First-principles data

crystal  space group  functional  result
BiCo$_3$O$_8$  P2$_1$, No. 4  r2SCAN+U  Bader partial charge averaged over Bi sites 2.43 e; Bader partial charge averaged over Co sites 1.61 e; Bader partial charge averaged over O sites -0.91 e
Yb(SeO$_3$)F  P2$_1$/c, No. 14  DFT (r2SCAN)  Bader partial charge averaged over Yb sites 2.28 e; Bader partial charge averaged over Se sites 2.12 e; Bader partial charge averaged over O sites -1.20 e; Bader partial charge averaged over F sites -0.79 e
ScGa  Cmmm  DFT (r2SCAN)  Bader partial charge averaged over Sc sites 1.35 e; Bader partial charge averaged over Ga sites -1.35 e
MgZr$_4$InN$_2$  P$\bar{6}$m2, No. 187  DFT (r2SCAN)  Bader partial charge averaged over Mg sites 1.14 e; Bader partial charge averaged over Zr sites 1.09 e; Bader partial charge averaged over In sites -0.96 e
LiSH  Pmc2$_1$, No. 26  DFT (r2SCAN)  Bader partial charge averaged over Li sites 0.89 e; Bader partial charge averaged over H sites -0.04 e; Bader partial charge averaged over S sites -0.85 e
Mn$_2$Pd$_5$Pt  Pbam, No. 55  DFT (r2SCAN)  Bader partial charge averaged over Mn sites 1.00 e; Bader partial charge averaged over Pd sites -0.28 e; Bader partial charge averaged over Pt sites -0.61 e
Rb$_2$LiSn$_4$  P$\bar{1}$, No. 2  DFT (r2SCAN)  Bader partial charge averaged over Rb sites 0.75 e; Bader partial charge averaged over Li sites 0.86 e; Bader partial charge averaged over Sn sites -0.59 e
Ta$_5$Nb$_2$V  Pbam, No. 55  DFT (r2SCAN)  Bader partial charge averaged over Ta sites -0.11 e; Bader partial charge averaged over Nb sites 0.13 e; Bader partial charge averaged over V sites 0.27 e
CsAgSeBr6  P312  r2SCAN+rVV10  Bader partial charge averaged over Cs sites 0.87 e; Bader partial charge averaged over Ag sites 0.55 e; Bader partial charge averaged over Se sites 0.90 e; Bader partial charge averaged over Br sites -0.39 e
Zr$_{10}$CoSb$_5$  I422, No. 97  DFT (r2SCAN)  Bader partial charge averaged over Zr sites 1.00 e; Bader partial charge averaged over Co sites -1.43 e; Bader partial charge averaged over Sb sites -1.71 e
YTaON2  P-1  DFT (r2SCAN)  Bader partial charge averaged over Y sites 2.14 e; Bader partial charge averaged over Ta sites 2.71 e; Bader partial charge averaged over O sites -1.41 e; Bader partial charge averaged over N sites -1.72 e
C34H28O2  P-1  r2SCAN+rVV10  Bader partial charge averaged over C sites 0.02 e; Bader partial charge averaged over H sites 0.06 e; Bader partial charge averaged over O sites -1.19 e
C$_{17}$H$_{11}$LaO$_{11}$  P$\bar{1}$, No. 2  r2SCAN+rVV10  Bader partial charge averaged over La sites 2.34 e; Bader partial charge averaged over H sites 0.24 e; Bader partial charge averaged over C sites 0.51 e; Bader partial charge averaged over O sites -1.25 e
ordered Zr$_{0.5}$Ti$_{0.5}$NiSn  Pm, No. 6  DFT (r2SCAN)  Bader partial charge averaged over Zr sites 1.55 e; Bader partial charge averaged over Ti sites 1.40 e; Bader partial charge averaged over Ni sites -1.15 e; Bader partial charge averaged over Sn sites -0.33 e
Fe$_2$Ni$_2$Ga  R$\bar{3}$m, No. 166  DFT (r2SCAN)  Bader partial charge averaged over Fe sites 0.26 e; Bader partial charge averaged over Ni sites -0.34 e; Bader partial charge averaged over Ga sites 0.17 e
Tl$_9$InTe$_6$  I4/m, No. 87  r2SCAN+rVV10  Bader partial charge averaged over Tl sites 0.39 e; Bader partial charge averaged over In sites 0.83 e; Bader partial charge averaged over Te sites -0.73 e